First-principles data

- Na4Ag2SbBi (Amm2), neutral Ag-site vacancy (VAg), 32-atom supercell, elemental reference states: HSE06 (remark: doubtful: it includes the strain energy of another functional's geometry) formation enthalpy 1.0 eV
- CdZnS2 (Cm), neutral S vacancy (site 2 of 4), 32-atom cell: PBEsol theoretical largest eigenvalue gap in the neighborhood of the Fermi level 1.935 eV, theoretical energy gap between occupied and unoccupied states 1.935 eV
- CoNiAs (Pnma), neutral As vacancy, 24-atom cell, from the pure elements: MACE-MPA-0 (machine-learned potential) formation enthalpy 2.7 eV
- niobium tungsten boride (NbWB) (Cmcm), (001) slab, d_slab = 7.9 Å: HSE06 work function Φ 3.8 eV
- cotunnite-type MnF2 (Pnma), neutral Mn vacancy, 24-atom cell: RS-DDH (remark: not the ground state) theoretical energy gap between occupied and unoccupied states 3.386 eV, total spin magnetic moment of the cell 33 μB, maximum atom-resolved spin moment 4.438 μB
- MgScGa intermetallic (P31m), neutral Ga-site vacancy (VGa) (next to 6 Mg and 3 Sc), 27-atom host supercell: SCAN near-Fermi-level density of states (DOS, window half-width ≈ 0.4 eV) 0.470 states/eV per atom
- LaCrOSe2 (C2/m), (010) slab, d_slab = 3.9 Å: r²SCAN near-Fermi-level density of states (DOS, window half-width ≈ 0.2 eV) 0.191 states/eV per atom, spin polarization P close to the Fermi level 100 %
- strontium gold germanide (Sr2Au2Ge3) (Cmcm): PBEsol (remark: without LO-TO splitting) highest phonon wavenumber at q = 0 (without LO–TO splitting) 263 cm⁻¹
- Cu3AsSSe3 (Cm), Ge incorporated on the As sublattice (GeAs), 1 out of 4: PBEsol near-Fermi-level density of states (DOS, window half-width ≈ 0.4 eV) 0.383 states/eV per atom
- LaAg6Al6 (C2/m), neutral Ag vacancy (site 1 of 3), 26-atom cell: r²SCAN average outward movement of the atoms coordinating the defect site -0.008 Å, max. displacement of host atoms 0.106 Å
- copper mercury indium sulfide (CuHg2InS4) (Pmn2_1), Ni incorporated on the Cu sublattice (NiCu), 1 out of 4: HSE06 theoretical largest eigenvalue gap in the neighborhood of the Fermi level 0.371 eV, theoretical energy gap between occupied and unoccupied states 0.371 eV, total spin magnetic moment of the cell 1 μB, maximum atom-resolved spin moment 0.931 μB
- Cd3B2O6 (P-1), neutral B-site vacancy (VB) (site 1 of 2), 44-atom host supercell: HSE06 average outward movement of the atoms coordinating the defect site -0.108 Å, max. displacement of host atoms 0.848 Å
- V5Cr intermetallic (P6_3/mmc), (10-10) slab, d_slab = 8.5 Å: r²SCAN+rVV10 work function Φ 4.4 eV
- Pd4P (I41/a), (110) surface, 7.2 Å film: r²SCAN near-Fermi-level density of states (DOS, window half-width ≈ 0.2 eV) 0.477 states/eV per atom
- lanthanum vanadium nickel phosphide (LaVNiP2) (I-4m2), neutral Ni on the vanadium site (Ni_V), 25-atom host supercell: HSE06 near-Fermi-level density of states (DOS, window half-width ≈ 0.4 eV) 0.315 states/eV per atom, spin polarization P close to the Fermi level 32.26 %, total spin magnetic moment of the cell 5.825 μB, maximum atom-resolved spin moment 1.571 μB
- ZrRuIn intermetallic (Cmcm): MS-PBEl (remark: doubtful: it includes the strain energy of another functional's geometry) heat of formation -0.4 eV atom⁻¹
- rubidium chromium selenide (RbCrSe2) (R-3m), (11-20) slab, d_slab = 7.6 Å: PBEsol valence band maximum below the vacuum level 3.2 eV
- Ti2NbC2N (I4mm), neutral Ti vacancy (next to 2 C and 4 N), 30-atom cell, from the pure elements: PET-OMat-S (machine-learned potential) formation enthalpy 4.5 eV
- Y3RhNi (P21/m), (010) surface, 3.9 Å film: HISS near-Fermi-level density of states (DOS, window half-width ≈ 0.2 eV) 0.549 states/eV per atom
- In4Sn3O12 (P1), Mg substituting for In (site 3 of 4), 1 in 8: r²SCAN substitution energy E_sub 0.0 eV
- tungsten platinum germanide (WPt2Ge3) (Pmc2_1), (010) slab, d_slab = 9.3 Å: LDA work function Φ 4.9 eV
- MgSc3In2 intermetallic (P-3m1), (10-10) slab, d_slab = 4.3 Å: PBEsol surface energy per unit area 1.3 J/m2
- MnFe2Ni3 (P4/nmm), (100) surface, 7.0 Å film: HSE06 near-Fermi-level density of states (DOS, window half-width ≈ 0.2 eV) 0.328 states/eV per atom, spin polarization P close to the Fermi level -33.41 %, maximum atom-resolved spin moment 4.227 μB
- palladium boride (Pd6B) (C2/c): r²SCAN near-Fermi-level density of states (DOS, window half-width ≈ 0.4 eV) 0.893 states/eV per atom